First-principles data

When an O atom (in C2H3O2; bonded to C, and to Zr of the surface) of reacted acetic acid (split into C2H3O2 (on Zr) and H (on O)) on hydroxylated (001) surface of monoclinic ZrO₂ with 7.5 bridging OH groups per nm² (coverage 0.93 per nm²) is calculated with r²SCAN ΔSCF on r²SCAN+rVV10 geometries (remark: its lab check passed, but had no case like this; other products may be lower), the O 1s binding energy (referenced to the vacuum level of the adsorbate-free surface, calibrated to one measured line) is 536.57 eV, the oxygen 1s core-electron binding energy shift (ΔCEBE) from the same level in the substrate is 1.55 eV, the O 1s XPS shift due to initial-state effects, measured from the substrate's own peak is 0.32 eV and the final-state component of the O 1s CLS (referenced to the substrate line) is 1.23 eV.
We ran PBEsol ΔSCF on r²SCAN+rVV10 geometries on a surface O atom (bonded to 3 Hf, and to Zr of the adsorbate; 1.4 Å below the adsorbate-free surface's top heavy atom) beside the adsorbed product of the step O-H* + O-Zr(NMe2)3* → (O)2Zr(NMe2)2* + HNMe2 (earlier: Zr(NMe2)4 binds at O-H and loses NMe2 as HNMe2) on hydroxylated (1̄11) surface of monoclinic HfO₂ with 2.3 terminal and 2.3 bridging OH groups per nm² (coverage 0.76 per nm²) (remark: its lab check passed, but had no case like this; the product may have lower forms) and found that its O 1s binding energy (referenced to the vacuum level of the adsorbate-free surface, calibrated to one measured line) is 534.95 eV and its oxygen 1s core-electron binding energy shift (ΔCEBE) from the same level in the substrate is -0.40 eV.
When an O atom (in CH3AlClO3; bonded to 2 O) of the adsorbed product of the step O-AlMeCl* + O3 → O-AlCl(CH2-OOOH)* (earlier: AlMe2Cl monomer binds at O-H and loses Me as CH4) on low-cristobalite SiO₂ (101) facet terminated by single silanols at 4.9/nm² (coverage 0.61 per nm²) is calculated with HSE06 ΔSCF on r²SCAN+rVV10 geometries (remark: its lab check passed, but had no case like this; the product may have lower forms; less sure, as electrons probably drifted into a level that the hole pulls down), the O 1s binding energy (referenced to the vacuum level of the adsorbate-free surface, calibrated to one measured line) is 541.29 eV and the oxygen 1s core-electron binding energy shift (ΔCEBE) from the same level in the substrate is 3.34 eV.
When an O atom (bonded to H and O, and to Ti of the surface) of intact adsorbed H2O2 on TiO₂(001) (anatase, hydroxylated, terminal OH at 4.7 nm⁻²) (coverage 0.78 per nm²) is calculated with r²SCAN ΔSCF on r²SCAN+rVV10 geometries (remark: the real surface's full reconstruction is left out; less sure, as electrons probably drifted into a level that the hole pulls down), the O 1s binding energy (referenced to the vacuum level of the adsorbate-free surface, calibrated to one measured line) is 540.24 eV, the oxygen 1s core-electron binding energy shift (ΔCEBE) from the same level in the substrate is 4.58 eV and the final-state component of the O 1s CLS (referenced to the substrate line) is 2.01 eV.